Calculated properties

With r2SCAN+U, we obtain for Ni₂AgAsO₆ (space group No. 146) a C11 of 296 GPa, a C12 of 142 GPa, a C13 of 122 GPa, a C33 of 260 GPa, a C44 of 72.1 GPa and a C14 of 3.6 GPa. With DFT-r2SCAN, we obtain for lithium metahafnate (Li₂HfO₃) (space group No. 15) a C44 of 68.5 GPa, a C55 of 66.4 GPa, a C66 of 67.7 GPa, a C15 of 48.4 GPa, a C25 of -6.4 GPa and a C35 of 17.7 GPa. Calculations on Sr₂MgZn₂Sn₂P₄O₁₆ (space group No. 1) with DFT-r2SCAN yield a C45 of -0.5 GPa, a C46 of 5.3 GPa and a C56 of -2.5 GPa. With DFT-r2SCAN, we obtain for Y₄SrS₅ (space group No. 12) a C44 of 43.7 GPa, a C55 of 59.1 GPa, a C66 of 82.2 GPa, a C15 of -9.9 GPa, a C25 of -22.3 GPa and a C35 of 29.2 GPa. Calculations on niobia (Nb₂O₅) (space group No. 1) with DFT-r2SCAN yield a C45 of 0.1 GPa, a C46 of -0.1 GPa and a C56 of 0.4 GPa. With DFT-r2SCAN, we obtain for Pd₂BaSbAs (space group No. 139) a C11 of 128 GPa, a C12 of 52.2 GPa, a C13 of 54.0 GPa, a C33 of 130 GPa, a C44 of 42.4 GPa and a C66 of 29.0 GPa. Calculations on Bi₄Ba₈O₁₇ (space group No. 1) with DFT-r2SCAN yield a C44 of 30.7 GPa, a C55 of 29.6 GPa, a C66 of 35.2 GPa, a C14 of -3.2 GPa, a C15 of -0.6 GPa and a C16 of -1.1 GPa. With DFT-r2SCAN, we obtain for Ir₄Sr₇O₁₅ (space group No. 4) a C44 of 48.2 GPa, a C55 of 61.5 GPa, a C66 of 58.7 GPa, a C15 of -21.5 GPa, a C25 of -0.6 GPa and a C35 of -25.3 GPa. Calculations on OsLa₂LiO₆ (space group No. 14) with DFT-r2SCAN yield a C46 of 4.8 GPa. With r2SCAN+U, we obtain for SnSc₂FeO₆ (space group No. 1) a C24 of 1.3 GPa, a C25 of 4.0 GPa, a C26 of -3.3 GPa, a C34 of -1.7 GPa, a C35 of 6.6 GPa and a C36 of -1.6 GPa. With DFT-r2SCAN, we obtain for Al₁₃Pd₂ (space group No. 2) a C24 of 2.1 GPa, a C25 of -3.1 GPa, a C26 of 5.1 GPa, a C34 of 1.2 GPa, a C35 of 15.2 GPa and a C36 of 2.3 GPa. Calculations on MgAg₂TeSe₄ (space group No. 74) with DFT-r2SCAN yield a C44 of 21.3 GPa, a C55 of 22.0 GPa and a C66 of 32.3 GPa. Calculations on Rh₃TiSc₂ (space group No. 65) with DFT-r2SCAN yield a C11 of 232 GPa, a C12 of 109 GPa, a C13 of 127 GPa, a C22 of 222 GPa, a C23 of 137 GPa and a C33 of 232 GPa. Calculations on Cr₂FeKO₈ (space group No. 12) with r2SCAN+U yield a C44 of 19.6 GPa, a C55 of 12.0 GPa, a C66 of 24.9 GPa, a C15 of -8.4 GPa, a C25 of -4.3 GPa and a C35 of -2.8 GPa. With r2SCAN+rVV10, we obtain for La6Ge2PS3 (space group C2/m) a C11 of 157 GPa, a C12 of 27.9 GPa, a C13 of 28.5 GPa, a C22 of 129 GPa, a C23 of 64.8 GPa and a C33 of 122 GPa. Calculations on NiNb₃Si₃ (space group No. 12) with DFT-r2SCAN yield a C46 of 7.1 GPa. Calculations on Ru₆NbTa₅ (space group No. 71) with DFT-r2SCAN yield a C11 of 381 GPa, a C12 of 179 GPa, a C13 of 224 GPa, a C22 of 411 GPa, a C23 of 211 GPa and a C33 of 364 GPa. Calculations on InZn₇Sr₂ (space group No. 115) with DFT-r2SCAN yield a C11 of 95.7 GPa, a C12 of 20.0 GPa, a C13 of 46.2 GPa, a C33 of 76.4 GPa, a C44 of 32.2 GPa and a C66 of 22.9 GPa. Calculations on Al₂₃Ni₆Y₄ (space group No. 12) with DFT-r2SCAN yield a C44 of 89.8 GPa, a C55 of 71.2 GPa, a C66 of 82.6 GPa, a C15 of -3.2 GPa, a C25 of 1.0 GPa and a C35 of 7.2 GPa. With DFT-r2SCAN, we obtain for Fe₄TaZr₅ (space group No. 123) a C11 of 228 GPa, a C12 of 64.6 GPa, a C13 of 80.0 GPa, a C33 of 202 GPa, a C44 of 37.6 GPa and a C66 of 40.8 GPa. With DFT-r2SCAN, we obtain for Pt₄RuNi₅ (space group No. 123) a C11 of 407 GPa, a C12 of 152 GPa, a C13 of 196 GPa, a C33 of 313 GPa, a C44 of 140 GPa and a C66 of 87.5 GPa. With DFT-r2SCAN, we obtain for AgThAsO (space group No. 129) a C11 of 226 GPa, a C12 of 88.9 GPa, a C13 of 80.2 GPa, a C33 of 136 GPa, a C44 of 58.4 GPa and a C66 of 75.3 GPa. Calculations on Bi₂InMg (space group No. 123) with r2SCAN+rVV10 yield a C11 of 64.2 GPa, a C12 of 40.7 GPa, a C13 of 39.3 GPa, a C33 of 43.5 GPa, a C44 of 11.3 GPa and a C66 of 1.9 GPa. Calculations on In₂Pt₃PdTe₆ (space group No. 164) with r2SCAN+rVV10 yield a C11 of 116 GPa, a C12 of 42.5 GPa, a C13 of 41.7 GPa, a C33 of 73.8 GPa, a C44 of 30.7 GPa and a C14 of 16.7 GPa. Calculations on RbTeS₃ (space group No. 2) with r2SCAN+rVV10 yield a C45 of -1.0 GPa, a C46 of 2.1 GPa and a C56 of -0.3 GPa. With DFT-r2SCAN, we obtain for KVO2(SO4) (space group P212121) a C11 of 54.2 GPa, a C12 of 12.9 GPa, a C13 of 27.7 GPa, a C22 of 36.0 GPa, a C23 of 25.6 GPa and a C33 of 57.9 GPa. Calculations on AgYSrSeS₂ (space group No. 63) with DFT-r2SCAN (remark: elastically unstable) yield a C44 of -18.9 GPa, a C55 of 26.8 GPa and a C66 of 35.9 GPa. With DFT-r2SCAN, we obtain for TaMo7 (space group Immm) a C11 of 481 GPa, a C12 of 157 GPa, a C13 of 157 GPa, a C22 of 421 GPa, a C23 of 218 GPa and a C33 of 415 GPa. Calculations on AlTi2VO6 (space group P1) with r2SCAN+U yield a C11 of 346 GPa, a C12 of 166 GPa, a C13 of 153 GPa, a C22 of 339 GPa, a C23 of 143 GPa and a C33 of 332 GPa. Calculations on Hg₂AsCl₂ (space group No. 12) with r2SCAN+rVV10 yield a C46 of -2.8 GPa. With DFT-r2SCAN, we obtain for Ti2TaSn (space group Cmcm) a C11 of 222 GPa, a C12 of 97.2 GPa, a C13 of 107 GPa, a C22 of 243 GPa, a C23 of 80.9 GPa and a C33 of 267 GPa. With DFT-r2SCAN, we obtain for Zn₄RuHf₅ (space group No. 123) a C11 of 200 GPa, a C12 of 112 GPa, a C13 of 114 GPa, a C33 of 173 GPa, a C44 of 83.1 GPa and a C66 of 91.9 GPa.